Ba2Hf3Nb4O18 (P21/c, monoclinic) was studied in HSE, where its theoretical bandgap equals 4.94 eV.
ScAlO3 (scandium aluminate) (Pm-3m, cubic) was studied in HSE, where its theoretical bandgap equals 2.85 eV.
HfNb3Al2C2 (P3m1, trigonal) was studied in r²SCAN, where its theoretical bandgap equals 0.00 eV.
Ba4ZrN4 (P-1, triclinic) was studied in DD-r²SCANH with spin-orbit coupling, where its theoretical bandgap equals 2.17 eV.
Within HSE, TmCuS2 (Pnma) (remark: 4f levels left out) is found to have a theoretical bandgap of 2.66 eV.
defect chalcopyrite mercury gallium selenide was studied in HSE, where its theoretical bandgap equals 1.77 eV. Experimentally, it has a band gap of 1.95 eV (defect chalcopyrite, 298 K).
Within r²SCAN, Mg2Sn2As3P (C2, monoclinic) is found to have a theoretical bandgap of 1.16 eV.
Zr31NbGa16 (Fmm2, orthorhombic) was studied in r²SCAN, where its theoretical bandgap equals 0.00 eV.
Within HSE, NaInSi2O6 (C2/c, monoclinic) is found to have a theoretical bandgap of 5.59 eV.
PbTiO4 (P4/n) was studied in G0W0 with spin-orbit coupling, where its theoretical bandgap equals 3.13 eV.
Within HSE, Sc2V3O8 (C2/m, monoclinic) is found to have a theoretical bandgap of 2.10 eV.
scheelite-type rubidium periodate was studied in HSE, where its theoretical bandgap equals 4.71 eV.
ordered Mg0.5Cd0.5Po (R3m, rhombohedral) was studied in r²SCAN, where its theoretical bandgap equals 0.64 eV.
Within HSE, double perovskite Ca2FeMoO6 is found to have a theoretical bandgap of 0.00 eV.
Ag8In7TcTe8Se8 (C2, monoclinic) was studied in HSE, where its theoretical bandgap equals 0.86 eV.
Al2Si2O7 (C2/m, monoclinic) was studied in DD-r²SCANH, where its theoretical bandgap equals 9.43 eV.
Within HSE, wurtsalt ZnZrN2 (P3m1) is found to have a theoretical bandgap of 3.21 eV.
Nb4W2Mo3 (P-3m1, trigonal) was studied in r²SCAN, where its theoretical bandgap equals 0.00 eV.
Ag16AlB15Se32 (I-4, tetragonal) was studied in r²SCAN, where its theoretical bandgap equals 2.03 eV.
Cs2SnAs2Se6 (P-3) was studied in HSE, where its theoretical bandgap equals 0.98 eV.
Within r²SCAN, La3Mg7Ir4 (C2/m) is found to have a theoretical bandgap of 0.00 eV.
Within HSE, HgGa2Se2 (R-3m, rhombohedral) is found to have a theoretical bandgap of 1.73 eV.
RaTi2O5 (Pnma, orthorhombic) was studied in HSEsol, where its theoretical bandgap equals 4.54 eV.
Within an optimally tuned hybrid with spin-orbit coupling, As2TeSe2 (P21/c) is found to have a theoretical bandgap of 2.00 eV. When As2TeSe2 (amorphous) is measured, the optical gap is 1.0 eV (298 K, glass; edge at 15% transmission, 0.178 cm thick (absorption about 8 cm-1), optical transmission).